compound; symmetry; system; functional; remark; result
the aqueous cleavage of the Y-O bond of Y(OH)2(H2O)-OSi(OH)3 (a cluster model of a silicate of Y) by OH⁻; -; 3 further explicit waters, etchant at 1 mol/L, hydrolysis; ωB97M-V/C-PCM//B3LYP-D4; "this method missed its lab check; includes the metal's uptake of water; the metal may hold too few waters; forms with a further bridge, which can be much lower, were left out"; relative Gibbs energy of the post-reaction complex (25 °C, separated reactants as zero) -100.2 kJ mol⁻¹
ligand redistribution RhCl(CO)2(g) + GeH4(g) → RhH(CO)2(g) + GeH3Cl(g); -; -; transition-state theory with Eckart tunneling on ωB97M-V//ωB97X-D3(BJ); "not checked against measurements; overstated, as the saddle lies below the reactants"; "log10 rate constant (cm3 molecule-1 s-1, 100 °C, high-P limit) -10.5; log10 rate constant (cm3 molecule-1 s-1, 200 °C, high-P limit) -10.6; log10 rate constant (cm3 molecule-1 s-1, 300 °C, high-P limit) -10.9; log10 rate constant (cm3 molecule-1 s-1, 400 °C, high-P limit) -11.2"
a bilayer of SnSSe (S-Sn-Se from the bottom) on GaSe in AbbA AbC stacking; -; sites lettered from the bottom, anions in capitals, strained to a common lattice; r²SCAN+rVV10; not checked against measurements; "stacking energy relative to AbbA BcA 75.97 meV per unit cell; vertical distance between the nearest atomic planes of adjacent layers 3.858 Å; potential step (top vacuum minus bottom vacuum) 280.1 mV"
rhombohedral lanthanum aluminum oxide; R-3c; N_O–N_O, charge-state-specific ground-state geometry; DD-r²SCAN; "rough, as the host's stress is far from linear; depends on the cell's size; not checked against measurements"; "relaxation volume for q = +4, EF at the VBM 19.5 Å3; relaxation volume in charge state +4 with the Fermi level at the conduction band minimum 14.2 Å3; dΔE_f/dε for (001) in-plane biaxial strain (positive in tension), q = +4, εF = 0 at the VBM -351 meV/%; lowest slope of formation energy vs. tensile strain among defect orientations, uniaxial stress along [100], charge +4, Fermi level at the valence band maximum -116 meV/%; max. dE_f/dε over orientations (uniaxial stress ∥ [100], tensile ε > 0, q = +4, EF = E_VBM) -50 meV/%"
c-boron nitride; -; Si_B–V_N, charge 0, spin 1, about C3v symmetry, nucleus: B with 4 N at 1.55 to 1.58 Å, 2.65 Å from the atom with the most spin, mean of 6 alike; HSE06 hybrid DFT; in a test radical the isotropic part was over 25% off the all-electron value; "boron-11 hyperfine tensor eigenvalue closest to zero 1.61 MHz; principal ¹¹B hyperfine coupling constant with the second-largest absolute value 1.77 MHz; ¹¹B principal hyperfine component Azz (largest in magnitude) 3.81 MHz; core-polarization correction to the ¹¹B Fermi-contact hyperfine coupling 0.05 MHz"
amorphous SiO2 slab bearing 4.1 OH per square nanometer of surface; -; "band of the Si-O stretch of OH bonded to Si (mixed with the motion of the slab's own bonds; one mode per cell) at the reacting site before the step O-H* + O-Hf(OMe)3* → (O)2Hf(OMe)2* + MeOH (earlier: Hf(OMe)4 monomer binds at O-H and loses OMe as MeOH), in-plane cell area of 1.5 nm²"; DFT (PBEsol); "such values missed their lab check in r2SCAN+rVV10; one small patch, and a learned potential made the glass"; harmonic wavenumber 931 cm-1
indium gallium oxide (amorphous, 1 In per 2 Ga); -; Ga atom (bonded to 4 O at 1.85 to 1.88 Å) (the lower in coupling of 2 such), defect-free, melt-quenched sample 3; r2SCAN meta-GGA; "such values missed their lab check; a learned potential made the glass"; "⁷¹Ga NMR quadrupolar coupling parameter C_Q -22.2 MHz; EFG tensor asymmetry 0.51"
reaction Rh(EtCp)(cod)* → Rh(EtCp)* + cod* on Rh(211); -; cod: 1,5-cyclooctadiene; optB88-vdW//rev-vdW-DF2; "the same calculation in rev-vdW-DF2 missed its lab check; an adsorbate's ring lies on the surface, and has nearly left its metal; the barrier may be far too high, as the path may not begin at the reactant's lowest pose; DFT didn't follow the whole path"; reaction barrier measured from the adsorbed reactant 0.45 eV